Computed values

DFT-PBEsol run on orthorhombic nickel monogermanide (space group Pnma), uniaxial strain ∥ [001]: -2% finished: density of electronic states g(E) within roughly 0.2 eV on either side of the Fermi level = 0.278 states/eV per atom, strain energy = 1.887 meV/atom, longitudinal stress in uniaxial tension (+) or compression (−) = -2.375 GPa